Computed values

Crystal  Space group  Case  Functional  Remark  Result
EuSrVO4  No. 107  +2% axial strain in the [100] direction  PET-OMat-S (machine-learned potential)  -  energy relative to the unstrained cell 1.403 meV/atom; uniaxial stress, positive in tension 1.720 GPa
ZrO2  No. 137  -3% axial strain in the [001] direction  rigid-ion Morse (force field)  doubtful: this method may have relaxed the cell to another structure than the given one  energy relative to the unstrained cell 20.57 meV/atom; uniaxial stress, positive in tension -20.20 GPa
InGa3P4  R3m  +2.4% uniaxial strain along [1-100], other dimensions held  GFN1-xTB (tight binding)  -  energy relative to the unstrained cell 4.907 meV/atom; uniaxial stress, positive in tension 2.776 GPa
Ag2SiTeO6  No. 146  +3.6% equibiaxial strain in (0001), other strain components zero  DFT (LDA)  doubtful  energy relative to the unstrained cell 32.93 meV/atom
Fe2Co3Pt3  P-4m2  -2.4% uniaxial strain along [001]  EAM (force field)  -  energy relative to the unstrained cell 1.358 meV/atom; uniaxial stress, positive in tension -1.327 GPa
Ti2GeSi3  P2/c  +3% biaxial strain in the (001) plane  PET-OMAD-S (machine-learned potential)  -  energy relative to the unstrained cell 20.30 meV/atom; mean in-plane stress, positive in tension 7.185 GPa
ordered In0.5Ga0.5Se  No. 156  +3% axial strain in the [11-20] direction  PET-MAD-S 1.6+D3(BJ) (machine-learned potential)  -  energy relative to the unstrained cell 4.794 meV/atom; uniaxial stress, positive in tension 1.903 GPa
ordered Hf0.5Zr0.5S2  No. 12  biaxial ε∥ = +0.5%, (100) plane  PET-OMat-S+D3(BJ) (machine-learned potential)  -  energy relative to the unstrained cell 0.503 meV/atom; mean in-plane stress, positive in tension 0.764 GPa
Zr3Si3N8  No. 146  biaxial ε∥ = +1.2%, (0001) plane  PET-OMat-S (machine-learned potential)  -  energy relative to the unstrained cell 2.514 meV/atom; mean in-plane stress, positive in tension 2.713 GPa
Mg5ZnO6  No. 12  +3% [001]/[010] shear strain  DFT (PBEsol)  -  energy relative to the unstrained cell 2.295 meV/atom; shear stress 2.604 GPa
Li2SnF6  No. 162  -0.5% axial strain in the [11-20] direction  DFT (PBE)  -  energy relative to the unstrained cell 0.051 meV/atom; uniaxial stress, positive in tension -0.368 GPa
ordered W0.5Mo0.5Se0.75S0.25Te  -  sheet, in-plane strain: +0.5%, biaxial  DFT (PBE)  -  energy relative to the unstrained cell 0.550 meV/atom; mean in-plane stress, positive in tension 0.593 N/m
ordered Sn0.25Si0.25Ge0.5  No. 115  uniaxially strained by +3.6% along [001], zero transverse strain  DFT (PBEsol)  -  energy relative to the unstrained cell 7.703 meV/atom; uniaxial stress, positive in tension 2.728 GPa
Ta2O5  No. 65  +1.5% axial strain in the [001] direction  PET-OMat-S+D3(BJ) (machine-learned potential)  -  energy relative to the unstrained cell 6.596 meV/atom; uniaxial stress, positive in tension 9.897 GPa
o-HfO2  No. 29  biaxial ε∥ = -0.75%, (001) plane  PET-OMAD-S (machine-learned potential)  -  energy relative to the unstrained cell 1.846 meV/atom; mean in-plane stress, positive in tension -3.642 GPa
cubic Cs3Sb  No. 225  -1% axial strain in the [110] direction  PET-OMat-S (machine-learned potential)  -  energy relative to the unstrained cell -0.093 meV/atom; uniaxial stress, positive in tension 0.023 GPa
Zr3CN  No. 148  biaxial ε∥ = -3%, (0001) plane  PET-OMat-S (machine-learned potential)  -  energy relative to the unstrained cell 29.65 meV/atom; mean in-plane stress, positive in tension -11.08 GPa
PbLi2Sn  Fm-3m  +3% shear strain between [110] and [001]  MACE-MPA-0 (machine-learned potential)  -  energy relative to the unstrained cell 1.290 meV/atom; shear stress 0.631 GPa
In5GaN6  No. 156  uniaxially strained by -3% along [11-20], zero transverse strain  GFN1-xTB (tight binding)  -  energy relative to the unstrained cell 5.853 meV/atom; uniaxial stress, positive in tension -3.850 GPa
sphalerite-type CdTe  -  biaxial ε∥ = +1.5%, (001) plane  DFT (r2SCAN)  -  energy relative to the unstrained cell 1.748 meV/atom; mean in-plane stress, positive in tension 0.570 GPa
ordered In0.5Al0.5N  No. 156  uniaxially strained by +1% along [0001], zero transverse strain  DFT (LDA)  -  energy relative to the unstrained cell 1.372 meV/atom; uniaxial stress, positive in tension 3.509 GPa
NaLaTi2O6  No. 123  +2.25% [110]/[001] shear strain  MACE-MPA-0 (machine-learned potential)  -  energy relative to the unstrained cell 1.632 meV/atom; shear stress 1.937 GPa
B2NP  No. 160  biaxial ε∥ = -2.4%, (0001) plane  DFT (PBEsol)  -  energy relative to the unstrained cell 16.90 meV/atom; mean in-plane stress, positive in tension -13.03 GPa
ordered Ge0.75Si0.25  No. 12  +1% axial strain in the [001] direction  DFT (r2SCAN)  -  energy relative to the unstrained cell 1.008 meV/atom; uniaxial stress, positive in tension 1.460 GPa